First-principles data

1. orthorhombic ordered Ta0.75Nb0.25C (space group Fmm2, no. 42): DFT-r2SCAN density of states within about 0.4 eV of the Fermi level 0.720 states/eV per atom
2. ullmannite-type IrSbSe (space group P2_13, no. 198): HSEsol median energy of the optical transitions 4.177 eV